Calculated properties

A loss peak (mostly the O-H stretch of weakly hydrogen-bonded OH bonded to Si) in the infrared difference spectrum (after less before, reacting groups only, field normal to the surface, 20 cm-1 line width) of the step O-SiMe3* + Al2Me6 → O-Al2Me5* + SiMe4 (earlier: SiMe3(NMe2) binds at O-H and loses NMe2 as HNMe2) on hydroxylated (101) face of α-cristobalite SiO2 with 4.9 OH nm⁻² present as single silanols (in-plane cell area of 1.6 nm²) was studied in r2SCAN+rVV10 (remark: not checked against measurements; the product may have lower forms), where its infrared (IR) absorption intensity lost per simulation cell, as for one line of the same height equals 37 km/mol.